DFT results

Calculations on Ca substituting for Sn in Ta3Sn (space group Pm-3n) (1 in 8) with SCAN+rVV10 yield a substitution energy E_sub of 3.88 eV.